At the DFT-HSE06 level, O_i near the SiO2/4H-SiC interface, polar (0001) and (000-1) faces (4.6 Å into the 4H-SiC from interface 1, the Si face, (0001), of 4H-SiC against SiO2, bonded to 1 C + 1 Si at charge 0, bonded to 3 Si at charge -2) (remark: one site in one model; one charge is only metastable; a charge may be bound only by the small cell; this method missed its lab check) shows a vertical level above valence band of 4H-SiC (charge -1 to 0) of 3.09 eV, a relaxation energy after the vertical transition (charge -1 to 0) of 0.38 eV and a mass-weighted displacement ΔQ between the charge states (0/-1) of 1.0 amu^½ Å.

At the DFT-HSE06 level, interstitial carbon near the 4H-SiC(0001)/Al2O3 interface (1.7 Å into the 4H-SiC from interface 2, the C face, (000-1), of 4H-SiC against Al2O3, bonded to 2 C at charge +2, bonded to 2 C + 1 Si at charge -2) (remark: one site in one model; a metastable level; includes a wider rearrangement of the stack; the defect moves or rebonds away from this site; not converged with the cell's size; this method missed its lab check; includes rebonding) shows a vertical level above valence band of 4H-SiC (charge +1 to 0) of 2.36 eV, a relaxation energy after the vertical transition (charge +1 to 0) of 1.51 eV, a vertical level above valence band of 4H-SiC (charge 0 to +1) of -0.17 eV, a relaxation energy after the vertical transition (charge 0 to +1) of 1.02 eV and a mass-weighted displacement ΔQ between the charge states (+1/0) of 22.1 amu^½ Å.